When AlN (space group P6_3mc) (WZ, [10-11] tension, other σ_ij = 0) is calculated with r2SCAN, the true tensile stress at 15% strain is 40.8 GPa, the true tensile stress at 17.5% strain is 44.7 GPa, the true tensile stress at 20% strain is 46.5 GPa, the true tensile stress at 20.6% strain is 46.4 GPa, the true tensile stress at 21.2% strain is 45.6 GPa and the true tensile stress at 21.9% strain is 44.9 GPa.
When SiO2 (space group P3_121) (α-quartz type, under purely uniaxial tensile stress along [0001]) is calculated with PBEsol (remark: past the first instability in r2SCAN), the true tensile stress at 47.5% strain is 70.5 GPa, the true tensile stress at 48.8% strain is 66.5 GPa, the true tensile stress at 50% strain is 63.5 GPa, the true tensile stress at 51.2% strain is 61.3 GPa and the true tensile stress at 52.5% strain is 57.8 GPa.
When an ordered alloy with Al on 1 of 8 Ga sites in GaAs (space group F-43m) (neutral Ga7AlAs8 cell of symmetry F-43m, in tension along [111], other stresses relaxed) is calculated with r2SCAN, the true tensile stress at 15% strain is 13.3 GPa and the true tensile stress at 17.5% strain is 12.9 GPa.
When CaF2 (space group Fm-3m) (cubic fluorite phase, [100] tensile loading, zero lateral and shear stresses) is calculated with r2SCAN (remark: past the first instability in r2SCAN), the true tensile stress at 42.5% strain is 40.4 GPa, the true tensile stress at 45% strain is 40.9 GPa, the true tensile stress at 47.5% strain is 41.2 GPa, the true tensile stress at 50% strain is 41.4 GPa, the true tensile stress at 52.5% strain is 41.4 GPa and the true tensile stress at 55% strain is 41.2 GPa.
We ran RPBE on CoSi2 (space group Fm-3m) (fluorite-type structure, in uniaxial strain normal to (100), lateral lattice held) and found that its true tensile stress at 1.2% strain is 2.61 GPa, its true tensile stress at 3% strain is 6.09 GPa, its true tensile stress at 6% strain is 11.0 GPa, its true tensile stress at 9% strain is 14.9 GPa, its true tensile stress at 12% strain is 18.0 GPa and its true tensile stress at 15% strain is 20.5 GPa.
When Al (space group Fm-3m) (stretched along [100], otherwise unconstrained) is calculated with PBEsol (remark: past the first instability in r2SCAN), the true tensile stress at 20% strain is 10.8 GPa, the true tensile stress at 22.5% strain is 11.6 GPa, the true tensile stress at 25% strain is 12.3 GPa, the true tensile stress at 27.5% strain is 12.8 GPa, the true tensile stress at 30% strain is 13.1 GPa and the true tensile stress at 32.5% strain is 13.3 GPa.
When RuAl (space group Pm-3m) (relaxed [111] tensile loading at a fixed hydrostatic pressure of −2 GPa, stress and strain measured from equilibrium at that pressure) is calculated with r2SCAN (remark: run without spin, though a magnetic state lies lower at the highest stress; past the first instability in r2SCAN), the true tensile stress at 15% strain is 23.4 GPa, the true tensile stress at 17.5% strain is 23.7 GPa, the true tensile stress at 20% strain is 23.5 GPa and the true tensile stress at 22.5% strain is 23.2 GPa.
When NiAl (space group Pm-3m) (in tension along [111], other stresses relaxed) is calculated with r2SCAN, the true tensile stress at 1% strain is 3.04 GPa, the true tensile stress at 2.5% strain is 7.13 GPa, the true tensile stress at 5% strain is 12.8 GPa, the true tensile stress at 7.5% strain is 17.2 GPa, the true tensile stress at 10% strain is 20.5 GPa and the true tensile stress at 12.5% strain is 22.8 GPa.
We ran r2SCAN on TiN (space group Fm-3m) (stretched along [111], otherwise unconstrained) and found that its true tensile stress at 15% strain is 60.9 GPa.
When NiSi (space group Pnma) (MnP structure with b < a < c, under uniaxial tensile stress in the [100] direction) is calculated with PBEsol (remark: not well converged with the k-mesh, so an early peak may not be real), the true tensile stress at 7.5% strain is 4.80 GPa, the true tensile stress at 8.1% strain is 4.90 GPa, the true tensile stress at 8.8% strain is 4.98 GPa, the true tensile stress at 9.4% strain is 5.17 GPa, the true tensile stress at 10% strain is 5.47 GPa and the true tensile stress at 12.5% strain is 8.17 GPa.
When an ordered substitutional alloy with Si occupying 1/2 of the Ge sites in Ge (space group Fd-3m) (GeSi (F-43m), uncharged cell, stretched in the [111] direction with all other strains free to relax) is calculated with RPBE, the true tensile stress at 1% strain is 1.48 GPa, the true tensile stress at 2.5% strain is 3.61 GPa, the true tensile stress at 5% strain is 6.82 GPa, the true tensile stress at 7.5% strain is 9.56 GPa, the true tensile stress at 10% strain is 11.7 GPa and the true tensile stress at 12.5% strain is 13.2 GPa.
When an ordered substitutional alloy with Sc occupying 1/2 of the Ga sites in GaN (space group P6_3mc) (wurtzite-type, uncharged GaScN2 cell in space group P3m1 with full (0001) monolayers of Sc, [0001] tensile loading with all other stresses relaxed to zero) is calculated with PBEsol, the true tensile stress at 15% strain is 24.4 GPa, the true tensile stress at 17.5% strain is 26.5 GPa, the true tensile stress at 20% strain is 27.0 GPa, the true tensile stress at 21.2% strain is 26.6 GPa and the true tensile stress at 22.5% strain is 25.9 GPa.
When WSi2 (space group I4/mmm) (C11b structure, in tension along [101], other stresses relaxed) is calculated with PBEsol (remark: past the first instability in r2SCAN), the true tensile stress at 12.5% strain is 36.4 GPa, the true tensile stress at 15% strain is 37.4 GPa and the true tensile stress at 17.5% strain is 36.5 GPa.
When W (space group Im-3m) (stretched along [210], otherwise unconstrained) is calculated with RPBE, the true tensile stress at 13.8% strain is 27.5 GPa and the true tensile stress at 15% strain is 26.3 GPa.
We ran r2SCAN on Si (space group Fd-3m) (stretched along [111], otherwise unconstrained) and found that its true tensile stress at 15% strain is 20.6 GPa, its true tensile stress at 17.5% strain is 21.4 GPa, its true tensile stress at 20% strain is 21.3 GPa and its true tensile stress at 22.5% strain is 20.5 GPa.
We ran PBEsol on Ru2Al3 (space group I4/mmm) (Os2Al3-type, uniaxial tension along [100], other stress components relaxed) and found that its true tensile stress at 12.5% strain is 20.4 GPa and its true tensile stress at 15% strain is 17.9 GPa.
When Mo (space group Im-3m) (under a constant hydrostatic pressure of 8 GPa, in tension along [100], other stresses relaxed, stress and strain counted from the hydrostatic state) is calculated with PBEsol, the true tensile stress at 12.5% strain is 32.1 GPa, the true tensile stress at 13.8% strain is 31.2 GPa and the true tensile stress at 15% strain is 29.5 GPa.
When Cu (space group Fm-3m) (uniaxial tension along [111] superimposed on a constant hydrostatic pressure of 4 GPa, other stress components relaxed, stress and strain relative to the hydrostatic state) is calculated with r2SCAN (remark: past the first instability in r2SCAN), the true tensile stress at 22.5% strain is 27.7 GPa, the true tensile stress at 25% strain is 27.7 GPa, the true tensile stress at 27.5% strain is 27.4 GPa and the true tensile stress at 30% strain is 26.5 GPa.
When RuSi (space group Pm-3m) (in tension along [100], other stresses relaxed) is calculated with RPBE, the true tensile stress at 1% strain is 4.12 GPa, the true tensile stress at 2.5% strain is 9.79 GPa, the true tensile stress at 5% strain is 18.2 GPa and the true tensile stress at 7.5% strain is 23.8 GPa.
We ran PBEsol on LiNbO3 (space group R3c) (LiNbO3-type, uniaxial tension along [10-11], other stress components relaxed) (remark: the structure may change to another form before the highest stress; past the first instability in r2SCAN) and found that its true tensile stress at 18.8% strain is 11.6 GPa, its true tensile stress at 20% strain is 11.6 GPa, its true tensile stress at 22.5% strain is 11.4 GPa and its true tensile stress at 25% strain is 10.3 GPa.
When Fe (space group Im-3m) (stretched along [111], otherwise unconstrained) is calculated with PBEsol (remark: functionals differ widely for this metal), the true tensile stress at 15% strain is 25.1 GPa, the true tensile stress at 17.5% strain is 27.6 GPa, the true tensile stress at 20% strain is 29.6 GPa and the true tensile stress at 22.5% strain is 31.1 GPa.
We ran RPBE on HfO2 (space group P21/c) (baddeleyite structure, axes a < b < c, β = 100°, in uniaxial strain normal to (010), lateral lattice held) and found that its true tensile stress at 1.2% strain is 4.15 GPa, its true tensile stress at 3% strain is 9.60 GPa, its true tensile stress at 4.5% strain is 13.2 GPa, its true tensile stress at 6% strain is 15.0 GPa, its true tensile stress at 6.6% strain is 15.0 GPa and its true tensile stress at 7.5% strain is 14.7 GPa.
When Ru (space group P6_3/mmc) (relaxed [2-1-10] tensile loading at a fixed hydrostatic pressure of −2 GPa, stress and strain measured from equilibrium at that pressure) is calculated with RPBE, the true tensile stress at 13.8% strain is 26.2 GPa and the true tensile stress at 15% strain is 24.8 GPa.
We ran PBEsol on Au (space group Fm-3m) (stretched along [100], otherwise unconstrained) (remark: past the first instability in r2SCAN) and found that its true tensile stress at 10% strain is 6.42 GPa, its true tensile stress at 12.5% strain is 8.37 GPa, its true tensile stress at 15% strain is 10.3 GPa, its true tensile stress at 17.5% strain is 12.1 GPa, its true tensile stress at 20% strain is 13.6 GPa and its true tensile stress at 22.5% strain is 14.8 GPa.
We ran r2SCAN on BaTiO3 (space group P4mm) (tetragonal perovskite structure, in tension along [001], other stresses relaxed) (remark: in r2SCAN the structure is unstable, or nearly so, even before it's strained; the structure may change to another form before the highest stress) and found that its true tensile stress at 42.5% strain is 13.6 GPa, its true tensile stress at 45% strain is 15.3 GPa, its true tensile stress at 47.5% strain is 16.9 GPa, its true tensile stress at 50% strain is 18.4 GPa, its true tensile stress at 52.5% strain is 19.0 GPa and its true tensile stress at 53.6% strain is 19.2 GPa.
When Ta (space group Im-3m) (stretched along [221], otherwise unconstrained) is calculated with r2SCAN, the true tensile stress at 15% strain is 17.4 GPa, the true tensile stress at 17.5% strain is 19.9 GPa and the true tensile stress at 20% strain is 22.1 GPa.
When InSb (space group F-43m) (in tension along [110], other stresses relaxed) is calculated with r2SCAN, the true tensile stress at 15% strain is 6.14 GPa, the true tensile stress at 17.5% strain is 6.62 GPa, the true tensile stress at 20% strain is 6.91 GPa, the true tensile stress at 22.5% strain is 6.92 GPa, the true tensile stress at 23.8% strain is 6.88 GPa and the true tensile stress at 25% strain is 6.54 GPa.
When TiSi2 (space group Fddd) (C54-type, b < a < c setting, uniaxial deformation normal to the (001) plane, zero transverse strain) is calculated with r2SCAN (remark: past the first instability in r2SCAN), the true tensile stress at 12% strain is 28.2 GPa, the true tensile stress at 15% strain is 29.9 GPa, the true tensile stress at 18% strain is 31.0 GPa, the true tensile stress at 21% strain is 31.6 GPa, the true tensile stress at 24% strain is 31.6 GPa and the true tensile stress at 27% strain is 30.9 GPa.
When PtAl2 (space group Fm-3m) (cubic fluorite phase, [111] tensile loading, zero lateral and shear stresses) is calculated with r2SCAN, the true tensile stress at 1% strain is 1.35 GPa, the true tensile stress at 2.5% strain is 3.13 GPa, the true tensile stress at 5% strain is 6.17 GPa, the true tensile stress at 7.5% strain is 8.88 GPa, the true tensile stress at 10% strain is 11.0 GPa and the true tensile stress at 12.5% strain is 12.4 GPa.
When BAs (space group F-43m) (stretched along [110], otherwise unconstrained) is calculated with r2SCAN, the true tensile stress at 15% strain is 29.1 GPa, the true tensile stress at 17.5% strain is 31.1 GPa, the true tensile stress at 20% strain is 32.5 GPa, the true tensile stress at 22.5% strain is 33.3 GPa, the true tensile stress at 25% strain is 33.5 GPa and the true tensile stress at 27.5% strain is 33.1 GPa.
When TaN (space group P-6m2) (WC-type structure, in uniaxial strain normal to (10-10), lateral lattice held) is calculated with r2SCAN, the true tensile stress at 18% strain is 65.0 GPa, the true tensile stress at 21% strain is 64.5 GPa and the true tensile stress at 24% strain is 58.6 GPa.
When Rh (space group Fm-3m) (uniaxial tension along [100] superimposed on a constant hydrostatic pressure of 4 GPa, other stress components relaxed, stress and strain relative to the hydrostatic state) is calculated with r2SCAN (remark: run without spin, though a magnetic state lies lower at the highest stress; past the first instability in r2SCAN), the true tensile stress at 27.5% strain is 39.3 GPa, the true tensile stress at 30% strain is 39.6 GPa, the true tensile stress at 32.5% strain is 39.6 GPa, the true tensile stress at 35% strain is 39.3 GPa and the true tensile stress at 37.5% strain is 38.7 GPa.